{"formula": "Hf3Ge3N8", "sg": "Imm2", "xc": "MACE-MPA-0+D3(BJ) (machine-learned potential)", "mean atomic volume [A^3/atom]": 11.6}
{"formula": "Li₄CaCdGe₂", "sg": "R3̄m", "xc": "DFT (PBEsol)", "mean atomic volume [A^3/atom]": 17.2}